| Formula | Symmetry | System | Theory | Remark | Surface energy [J/m2] | measured |
|---|---|---|---|---|---|---|
| NaTaN2 | R-3m | (11-20) surface, 4.7 Å film | PBEsol | - | 2.21 | - |
| (11-20) CdBeSeTe surface | P3m1, no. 156 | 8.3 Å thick film | PBE | - | 0.21 | - |
| (001) fcc Pt surface | - | 4.0 Å thick film | r2SCAN | doubtful: it includes the strain energy of another functional's geometry | 2.10 | Pt (Fm-3m): mean surface energy 2.28 J/m² (solid at melting point) |
| (0001) hcp Tc surface | - | 4.4 Å thick film | revPBE | doubtful: it includes the strain energy of another functional's geometry | 2.11 | - |
| In3GaTe4 | I-42m | (100) surface, 16.4 Å film | r2SCAN | doubtful: it includes the strain energy of another functional's geometry | 0.14 | - |
| (010) Pt2GeSi surface | P21/m, no. 11 | 3.6 Å thick film | PET-OMat-S (machine-learned potential) | - | 0.81 | - |
| (11-20) PtTe2 surface | P-3m1, no. 164 | 8.1 Å thick film | LDA | - | 1.00 | - |
| (11-20) CoNiSi4 surface | R-3m, no. 166 | 3.7 Å thick film | LDA | - | 1.83 | - |